Calculations on a surface O atom (bonded to Ga, and to Si of the adsorbate; 0.3 Å above the adsorbate-free surface's top heavy atom) beside reacted SiHCl3 (split into Cl2HSi (on Ga and O) and Cl (on Ga)) on beta-Ga2O3 (010) (clean surface) (θ = 0.73 nm⁻²) with r2SCAN ΔSCF on r2SCAN+rVV10 geometries (remark: its lab check passed, but had no case like this; the surface is metastable, as it has a lower form; other products may be lower) yield a core-level O 1s binding energy (from the vacuum level of the adsorbate-free surface, calibrated to one measured line) of 538.00 eV, a core-level O 1s binding-energy shift (relative to the substrate's own line) of 1.66 eV, an initial-state part of the O 1s shift (relative to the substrate's own line) of 1.32 eV and a final-state (screening) part of the O 1s shift (relative to the substrate's own line) of 0.34 eV. Calculations on an O atom (in Cl2H2O2W; bonded to H and W; accepting an H bond from O; one of 2 alike) of the adsorbed product of the step O-WCl3(OH)* + H2O → O-WCl2(OH)2* + HCl (earlier: WCl5 binds at O-H and loses Cl as HCl, then H2O replaces the grafted group's Cl with OH, releasing HCl) on α-cristobalite SiO2(101) with 4.9 Q³ silanols/nm² (θ = 0.61 nm⁻²) with r2SCAN ΔSCF on r2SCAN+rVV10 geometries (remark: its lab check passed, but had no case like this; the product may have lower forms) yield a core-level O 1s binding energy (from the vacuum level of the adsorbate-free surface, calibrated to one measured line) of 537.88 eV, a core-level O 1s binding-energy shift (relative to the substrate's own line) of -0.10 eV, an initial-state part of the O 1s shift (relative to the substrate's own line) of 0.41 eV and a final-state (screening) part of the O 1s shift (relative to the substrate's own line) of -0.51 eV. Calculations on a surface O atom (bonded to 2 Hf, and to Si of the adsorbate; 0.5 Å below the adsorbate-free surface's top heavy atom) beside intact adsorbed Si(OEt)4 on bare monoclinic HfO2(001) (coverage 0.95 per nm²) with PBEsol ΔSCF on r2SCAN+rVV10 geometries (remark: its lab check passed, but had no case like this; the surface is metastable, as it has a lower form; partly dissociated, with a bond stretched by over 18%; at best metastable, as a reacted form is lower) yield a core-level O 1s binding energy (from the vacuum level of the adsorbate-free surface, calibrated to one measured line) of 536.47 eV and a core-level O 1s binding-energy shift (relative to the substrate's own line) of 0.28 eV. With PBEsol ΔSCF on r2SCAN+rVV10 geometries, we obtain for an O atom (in CO; bonded to C, and to 2 Ta of the surface) of the adsorbed product of the step Mo(CO)6 → Mo(CO)5* + CO* on clean Ta(110) (θ = 0.81 nm⁻²) (remark: its lab check passed, but had no case like this; the product may have lower forms) a core-level O 1s binding energy (from the Fermi level, calibrated to one measured line) of 531.85 eV. Calculations on an O atom (bonded to C and Al, and to Zr of the surface) of intact adsorbed AlMe2(OiPr) on bare monoclinic ZrO2(-111) (coverage 0.75 per nm²) with HSE06 ΔSCF on r2SCAN+rVV10 geometries (remark: its lab check passed, but had no case like this) yield a core-level O 1s binding energy (from the vacuum level of the adsorbate-free surface, calibrated to one measured line) of 536.86 eV and a core-level O 1s binding-energy shift (relative to the substrate's own line) of 1.68 eV. With HSE06 ΔSCF on r2SCAN+rVV10 geometries, we obtain for a surface O atom (bonded to 2 Al, and to Hf of the adsorbate; level with the adsorbate-free surface's top heavy atom; O-Al 1.83 to 1.91 Å, O-adsorbate Hf 1.92 Å) beside the adsorbed product of the step O-H* + O-HfCl3* → (O)2HfCl2* + HCl (earlier: HfCl4 binds at O-H and loses Cl as HCl) on (0001)-oriented α-Al2O3 with its surface hydroxylated to 15.3 bridging OH per nm² (θ = 0.73 nm⁻²) (remark: its lab check passed, but had no case like this; the product may have lower forms) a core-level O 1s binding energy (from the vacuum level of the adsorbate-free surface, calibrated to one measured line) of 534.19 eV and a core-level O 1s binding-energy shift (relative to the substrate's own line) of 0.03 eV. With RPBE ΔSCF on r2SCAN+rVV10 geometries, we obtain for an O atom (bonded to H and P; donating an H bond to O; one of 2 alike) of intact adsorbed BuPO3H2 on (2×2)-O/Ru(0001) (0.25 ML, hcp hollow) (θ = 0.57 nm⁻²) (remark: its lab check passed, but had no case like this) a core-level O 1s binding energy (from the Fermi level, calibrated to one measured line) of 532.71 eV. Calculations on a surface O atom (bonded to Zn, and to Ta of the adsorbate; 0.6 Å above the adsorbate-free surface's top heavy atom) beside the adsorbed product of the step O-H* + Ta(NMe2)5 → O-Ta(NMe2)4* + HNMe2 on hydroxylated wurtzite ZnO(0001), with 5.6 bridging OH per nm² (coverage 0.92 per nm²) with PBEsol ΔSCF on r2SCAN+rVV10 geometries (remark: its lab check passed, but had no case like this; the slab has an unscreened polarization field; the slab's own field lowers the top's lines by roughly 0.2 eV against the substrate's; the product may have lower forms) yield a core-level O 1s binding energy (from the vacuum level of the adsorbate-free surface, calibrated to one measured line) of 532.55 eV and a core-level O 1s binding-energy shift (relative to the substrate's own line) of -0.98 eV. Calculations on a surface O atom (bonded to Ir, and to Ti of the adsorbate; 0.8 Å above the adsorbate-free surface's top heavy atom) beside intact adsorbed TiBr4 on Ir(111)-(2×2) with 0.25 ML of O in fcc sites (θ = 0.98 nm⁻²) with PBEsol ΔSCF on r2SCAN+rVV10 geometries (remark: its lab check passed, but had no case like this; at best metastable, as a reacted form is lower; a bond of the surface opens) yield a core-level O 1s binding energy (from the Fermi level, calibrated to one measured line) of 529.96 eV. Calculations on a surface O atom (bonded to H and Ga; accepting an H bond from N, donating an H bond to O; level with the adsorbate-free surface's top heavy atom) beside reacted aniline (turned into C6H8N (with H from the slab, with no bond to the surface)) on GaN(0001) surface with 3/4 of the topmost Ga atoms terminated by OH and the remaining 1/4 by H2O (θ = 0.95 nm⁻²) with r2SCAN ΔSCF on r2SCAN+rVV10 geometries (remark: its lab check passed, but had no case like this; the slab has an unscreened polarization field; the surface is metastable, as it has a lower form; the slab's own field lowers the top's lines by roughly 0.2 eV against the substrate's; other products may be lower) yield a core-level O 1s binding energy (from the vacuum level of the adsorbate-free surface, calibrated to one measured line) of 536.02 eV. With PBEsol ΔSCF on r2SCAN+rVV10 geometries, we obtain for a surface O atom (bonded to Ti, and to Al of the adsorbate; 0.1 Å below the adsorbate-free surface's top heavy atom) beside the adsorbed product of the step O-H* + AlMe2(OiPr) → O-AlMe(OiPr)* + CH4 on anatase TiO2(001) hydroxylated to 4.7 terminal OH groups/nm² (θ = 0.78 nm⁻²) (remark: its lab check passed, but had no case like this; the real surface's full reconstruction is left out; the product may have lower forms) a core-level O 1s binding energy (from the vacuum level of the adsorbate-free surface, calibrated to one measured line) of 535.58 eV and a core-level O 1s binding-energy shift (relative to the substrate's own line) of -0.11 eV. With r2SCAN ΔSCF on r2SCAN+rVV10 geometries, we obtain for an O atom (bonded to C and Ti) of intact adsorbed Ti(OMe)4 on clean Rh(111) (θ = 1.01 nm⁻²) (remark: its lab check passed, but had no case like this) a core-level O 1s binding energy (from the Fermi level, calibrated to one measured line) of 530.75 eV. With HSE06 ΔSCF on r2SCAN+rVV10 geometries, we obtain for a surface O atom (bonded to H and 2 La; accepting an H bond from O; 0.2 Å above the adsorbate-free surface's top heavy atom) beside intact adsorbed MeOH on hexagonal La2O3(0001) hydroxylated to 10.0 OH groups/nm² (θ = 0.83 nm⁻²) (remark: its lab check passed, but had no case like this; one of several forms of this termination; the surface is metastable, as it has a lower form; a bond of the surface opens; a little less sure, as it converged slowly) a core-level O 1s binding energy (from the vacuum level of the adsorbate-free surface, calibrated to one measured line) of 534.85 eV. Calculations on a surface O atom (bonded to 2 H and 3 Mg; donating an H bond to Cl, donating an H bond to O; 0.2 Å above the adsorbate-free surface's top heavy atom) beside intact adsorbed BCl3 on hydroxyl-terminated MgO(111) with 13.1 bridging OH groups per square nanometer (θ = 1.09 nm⁻²) with HSE06 ΔSCF on r2SCAN+rVV10 geometries (remark: its lab check passed, but had no case like this; a bond of the surface opens) yield a core-level O 1s binding energy (from the vacuum level of the adsorbate-free surface, calibrated to one measured line) of 536.28 eV and a core-level O 1s binding-energy shift (relative to the substrate's own line) of 4.20 eV. With PBEsol ΔSCF on r2SCAN+rVV10 geometries, we obtain for an O atom (in ClMoO2; bonded to Mo, and to Si of the surface; one of 2 alike) of reacted MoO2Cl2 (split into ClMoO2 (on Si) and Cl (on Si)) on clean Si(111)-(2×2) adatom–rest-atom surface (θ = 0.65 nm⁻²) (remark: its lab check passed, but had no case like this; the real surface's full reconstruction is left out; other products may be lower; less sure, as electrons probably drifted into a level that the hole pulls down) a core-level O 1s binding energy (from the vacuum level of the adsorbate-free surface, calibrated to one measured line) of 535.75 eV. Calculations on an O atom (bonded to C and Hf) of intact adsorbed Hf(OiPr)4 on clean Mo(110) (θ = 0.65 nm⁻²) with r2SCAN ΔSCF on r2SCAN+rVV10 geometries (remark: its lab check passed, but had no case like this; a charge-transfer final state, so the main line may lie higher) yield a core-level O 1s binding energy (from the Fermi level, calibrated to one measured line) of 531.36 eV. With PBEsol ΔSCF on r2SCAN+rVV10 geometries, we obtain for an O atom (in C6H15O3Ti; bonded to H and Ti; accepting an H bond from O) of the adsorbed product of the step O-Ti(OiPr)3* + H2O → O-Ti(OH)(OiPr)2* + iPrOH (earlier: Ti(OiPr)4 binds at O-H and loses OiPr as iPrOH) on amorphous InGaZnO4 surface with OH at an areal density of 6.9 nm⁻² (θ = 0.86 nm⁻²) (remark: its lab check passed, but had no case like this; one small patch, and a learned potential made the glass; the surface is metastable, as it has a lower form; the product may have lower forms) a core-level O 1s binding energy (from the vacuum level of the adsorbate-free surface, calibrated to one measured line) of 535.85 eV and a core-level O 1s binding-energy shift (relative to the substrate's own line) of 1.21 eV. With r2SCAN ΔSCF on r2SCAN+rVV10 geometries, we obtain for an O atom (in C2H3O2; bonded to C, and to Y of the surface) of reacted acetic acid (split into C2H3O2 (on Y) and H (on O)) on fluorinated bixbyite Y2O3(111) slab with 3.1 bridge-site F atoms per nm² of surface (θ = 0.52 nm⁻²) (remark: its lab check passed, but had no case like this; other products may be lower) a core-level O 1s binding energy (from the vacuum level of the adsorbate-free surface, calibrated to one measured line) of 536.78 eV, a core-level O 1s binding-energy shift (relative to the substrate's own line) of 2.81 eV, an initial-state part of the O 1s shift (relative to the substrate's own line) of 1.54 eV and a final-state (screening) part of the O 1s shift (relative to the substrate's own line) of 1.27 eV. With r2SCAN ΔSCF on r2SCAN+rVV10 geometries, we obtain for a surface O atom (bonded to Ge, and to Hf of the adsorbate; 0.1 Å above the adsorbate-free surface's top heavy atom) beside reacted HfCp(NMe2)3 (turned into C11H24HfN3 (with H from the slab, on O)) on OH- and H-passivated Ge(100)-2×1 (one of each per dimer, OH lining one side of the row and H the other) (θ = 0.78 nm⁻²) (remark: its lab check passed, but had no case like this; other products may be lower) a core-level O 1s binding energy (from the vacuum level of the adsorbate-free surface, calibrated to one measured line) of 534.50 eV. Calculations on an O atom (bonded to 1 Zr at 2.02 Å and 3 Ti at 2.09 to 2.11 Å; 3.0 Å from the defect's centre; 1.1 Å outside the electrode's outer plane that the polarization points towards) at interstitial N (1.4 Å outside the electrode's outer plane that the polarization points towards) in a stack of TiN(111)/orthorhombic Hf0.5Zr0.5O2/TiN(111) stack with PBEsol ΔSCF on r2SCAN geometries (remark: atoms' shifts narrowly missed their lab check; one small model of the interface; the stack's own moments are left out; the oxide's binding energies are probably too high) yield a core-level O 1s binding energy (from the Fermi level, calibrated to one measured line) of 531.28 eV. Calculations on a surface O atom (bonded to 2 H and Ta; donating an H bond to O; 2.0 Å below the adsorbate-free surface's top heavy atom) beside reacted SiH2Cl2 (split into ClH2Si (on O) and Cl (on Ta)) on amorphous Ta2O5 with 4.7 OH per nm² (coverage 0.79 per nm²) with PBEsol ΔSCF on r2SCAN+rVV10 geometries (remark: its lab check passed, but had no case like this; one small patch, and a learned potential made the glass; the surface is metastable, as it has a lower form; other products may be lower) yield a core-level O 1s binding energy (from the vacuum level of the adsorbate-free surface, calibrated to one measured line) of 538.98 eV and a core-level O 1s binding-energy shift (relative to the substrate's own line) of 3.64 eV. With r2SCAN ΔSCF on r2SCAN+rVV10 geometries, we obtain for an O atom (bonded to Mo, and to 2 Cu of the surface) of intact adsorbed MoO2Cl2 on clean Cu(100) (θ = 0.99 nm⁻²) (remark: its lab check passed, but had no case like this; at best metastable, as a reacted form is lower) a core-level O 1s binding energy (from the Fermi level, calibrated to one measured line) of 530.52 eV. With r2SCAN ΔSCF, we obtain for an O atom (bonded to 1 Ti at 2.04 Å, 2 Hf at 2.12 to 2.20 Å and 1 La at 2.51 Å; bonded to the added La; 2.1 Å into the amorphous HfO2 from the electrode's outer plane) at La on Hf's site (2.7 Å into the amorphous HfO2 from the electrode's outer plane) in a stack of amorphous HfO2 film with Ti3AlC(001) top and bottom electrodes (remark: atoms' shifts narrowly missed their lab check; one small model of the interface; the stack's own moments are left out; the oxide's binding energies are probably too high) a core-level O 1s binding energy (from the Fermi level, calibrated to one measured line) of 531.30 eV. Calculations on an O atom (bonded to H and S) of intact adsorbed MeSO3H on clean Co(0001) (θ = 1.19 nm⁻²) with PBEsol ΔSCF on r2SCAN+rVV10 geometries (remark: its lab check passed, but had no case like this; at best metastable, as a reacted form is lower) yield a core-level O 1s binding energy (from the Fermi level, calibrated to one measured line) of 533.06 eV.